TiN/Al0.67Sc0.33N/TiN stack in short circuit ((0001)-oriented wurtzite film, Ti-terminated (111) electrodes), 8 cation planes thick, ordered alloy with zigzag chains of the rarer cation, rock-salt TiN strained to fit the film, abrupt single-domain model, with 1/3 H added for each outermost cation at its top interface, at the bottom electrode | RPBE on r2SCAN+rVV10 geometries (remark: the same calculation in r2SCAN+rVV10 missed its lab check; the electrode is strained by up to 5.6%; includes any change in the interface's bonding) | ΔΦB for electrons (P away from electrode − P toward electrode): -1.01 eV
shorted FeCAP made of (001)-oriented Pca21 Hf0.5Zr0.5O2 and Mo(110) electrodes, 8 cation planes thick, ordered alloy, bcc Mo strained to fit the film, abrupt single-domain model, polarization counted from cubic fluorite, with 1/2 N added for each outermost cation at its top interface, at the top electrode | PBEsol on r2SCAN+rVV10 geometries (remark: the same calculation in r2SCAN+rVV10 missed its lab check; includes any change in the interface's bonding) | ΔΦB for electrons (P away from electrode − P toward electrode): -0.27 eV